DFT results

| Compound | Space group | Theory | Remark | Total energy with respect to the P42/mnm-ordered phase [meV per atom] |
|---|---|---|---|---|
| Ta2PdO6 | P-42_1m | SevenNet-0 (machine-learned potential) | - | -17.04 |
| Mn6C2O | P-421m | HSE12 | doubtful: it includes the strain energy of another functional's geometry | -55.36 |
| Ir2MgO6 | P-42_1m | DFT-LDA | doubtful: it includes the strain energy of another functional's geometry | 74.87 |
| VRu2O6 | P-42_1m | HSEsol | doubtful: it includes the strain energy of another functional's geometry | -33.72 |
| nickel tantalate | Cmmm | PBE0 | not the ground state; doubtful: it includes the strain energy of another functional's geometry | 53.99 |
| MgBi2O6 | P-421m | HSE12 | doubtful: it includes the strain energy of another functional's geometry | 122.9 |